| formula | symmetry | case | functional | remark | result |
|---|---|---|---|---|---|
| Ti₅TaC₄ | P3m1 | - | RPBE | doubtful: it includes the strain energy of another functional's geometry | formation energy -0.67 eV/atom |
| ScB2N3 | Cmcm | - | TPSS | - | theoretical E_gap 1.83 eV |
| Pt₂SSe₃ | P2₁/m | - | PBE+D3(BJ) | - | volume 19.3 Å³/atom |
| Ba2Pt5Pd5 | Cmmm | -1.5% biaxial strain in the (001) plane | PET-OMat-S (machine-learned potential) | - | E_strained − E_unstrained 5.126 meV/atom; mean biaxial stress (tension positive) -2.838 GPa |